DFT results

Within r2SCAN+rVV10, the (11-20) surface of Fe2CoNi in R3m (7.4 Å film) is found to have a net magnetic moment of 2.1 μB/atom.